RbCl (Pm-3m): theory against experiment

Bulk modulus. In the lab it is 17.9 GPa (8-coordinate, high-pressure phase). Calculations give 22.35 GPa with r²SCAN+D3(BJ), 26.91 GPa with LDA, 20.41 GPa with PBEsol, 19.74 GPa with PET-OMAD-S (machine-learned potential), 23 GPa with r²SCAN+rVV10, 16.59 GPa with PBE, 14.8 GPa with RPBE and 21 GPa with r2SCAN.